| formula | symmetry | method | net magnetic moment [μB/atom] |
|---|---|---|---|
| Li₂CaMgBi₂ | No. 115 | r2SCAN | 0.00 |
| Rb₂W₃Mo₃Te₆ | No. 174 | r2SCAN+rVV10 | 0.00 |
| KCrBr₃ | No. 9 | r2SCAN+U+rVV10 | 0.00 |
| Sr2Cu(SeO3)2Cl2 | P21/c | r2SCAN | 0.00 |